First-principles data

| compound | case | theory | mean Co-O bond length [Å] | shortest intermolecular O-H contact [Å] | shortest intermolecular F-H contact [Å] | shortest intermolecular C-H contact [Å] |
|---|---|---|---|---|---|---|
| solid Co(acac)(tfac)2 | P212121 molecular crystal, primitive cell of 4 formula units | rev-vdW-DF2 | 1.889 | 2.28 | 2.48 | 2.84 |